Computed values

DFT (r2SCAN) gives TaVH4 (space group P4/mmm) a highest vibration at Γ, without the longitudinal shift of 1392 cm⁻¹, a lowest optical vibration of 168 cm⁻¹ and a frequency of H in step with its own copies of 1259 cm⁻¹.
DFT (r2SCAN) predicts that ScRu2Si2 (space group I4/mmm) has a highest vibration at Γ, without the longitudinal shift of 463 cm⁻¹, a lowest optical vibration of 137 cm⁻¹ and a frequency of Sc in step with its own copies of 133 cm⁻¹.
DFT (r2SCAN) gives KTeO2F (space group P21/m) a highest vibration at Γ, without the longitudinal shift of 828 cm⁻¹.
r²SCAN+rVV10 gives MgBr2 (space group P-3m1) a highest vibration at Γ, without the longitudinal shift of 304 cm⁻¹, a strongest Raman line between 120 and 400 cm⁻¹ of 153 cm⁻¹, a scattering efficiency of the strongest Raman line between 120 and 400 cm⁻¹ of 201.4 10⁻⁹ per cm and steradian, a scattering efficiency of all the Raman lines between 120 and 400 cm⁻¹, longitudinal ones aside of 201.4 10⁻⁹ per cm and steradian and a share of the strongest Raman line between 120 and 400 cm⁻¹ in the spectrum's area of 94 %.
DFT (r2SCAN) predicts that CsRbWO4 (space group P-3m1) has a highest vibration at Γ, without the longitudinal shift of 948 cm⁻¹.
DFT (r2SCAN) predicts that KBC4N4 (space group I41/a) has a highest vibration at Γ, without the longitudinal shift of 2301 cm⁻¹, a strongest Raman line between 120 and 400 cm⁻¹ of 121 cm⁻¹, a scattering efficiency of the strongest Raman line between 120 and 400 cm⁻¹ of 52.5 10⁻⁹ per cm and steradian, a scattering efficiency of all the Raman lines between 120 and 400 cm⁻¹, longitudinal ones aside of 134.5 10⁻⁹ per cm and steradian and a share of the strongest Raman line between 120 and 400 cm⁻¹ in the spectrum's area of 13 %.
DFT (r2SCAN) gives Li2MgSi (space group P-6m2) a highest vibration at Γ, without the longitudinal shift of 434 cm⁻¹, a lowest optical vibration of 120 cm⁻¹ and a root-mean-square frequency of the vibrations of 284 cm⁻¹.
r²SCAN+rVV10 predicts that InCl3 (space group P63/mcm) has a highest vibration at Γ, without the longitudinal shift of 325 cm⁻¹, a strongest Raman line between 120 and 400 cm⁻¹ of 300 cm⁻¹, a scattering efficiency of the strongest Raman line between 120 and 400 cm⁻¹ of 379.3 10⁻⁹ per cm and steradian, a scattering efficiency of all the Raman lines between 120 and 400 cm⁻¹, longitudinal ones aside of 498.1 10⁻⁹ per cm and steradian and a share of the strongest Raman line between 120 and 400 cm⁻¹ in the area of all above 50 cm⁻¹, longitudinal ones aside of 76 %.
r²SCAN+rVV10 predicts that BaPb3Cl8 (space group Pm-3m) has a highest vibration at Γ, without the longitudinal shift of 212 cm⁻¹, a strongest Raman line between 120 and 400 cm⁻¹ of 182 cm⁻¹, a scattering efficiency of the strongest Raman line between 120 and 400 cm⁻¹ of 576.6 10⁻⁹ per cm and steradian, a scattering efficiency of all the Raman lines between 120 and 400 cm⁻¹, longitudinal ones aside of 586.7 10⁻⁹ per cm and steradian and a share of the strongest Raman line between 120 and 400 cm⁻¹ in the spectrum's area of 84 %.
DFT (r2SCAN) gives CaN8 (space group P4/mmm) a highest vibration at Γ, without the longitudinal shift of 2385 cm⁻¹ and a lowest optical vibration of -35 cm⁻¹.
DFT (r2SCAN) gives LaLu5Ru2Rh2 (space group P4/mmm) a highest vibration at Γ, without the longitudinal shift of 171 cm⁻¹, a lowest optical vibration of 30 cm⁻¹ and a frequency of La in step with its own copies of 58 cm⁻¹.
r²SCAN+rVV10 gives LiIO2F2 (space group Imma) a highest vibration at Γ, without the longitudinal shift of 840 cm⁻¹, a scattering efficiency of the strongest Raman line between 120 and 400 cm⁻¹ of 39.6 10⁻⁹ per cm and steradian, a scattering efficiency of all the Raman lines between 120 and 400 cm⁻¹, longitudinal ones aside of 175.2 10⁻⁹ per cm and steradian and a share of the strongest Raman line between 120 and 400 cm⁻¹ in the spectrum's area of 2 %.